Simulation summary

monoclinic MgCa5SSe5 in Cm / DFT-r2SCAN / average nearest-neighbor distance around Mg (CN = 6): 2.828 angstrom / average nearest-neighbor distance around Ca (CN = 6): 2.931 angstrom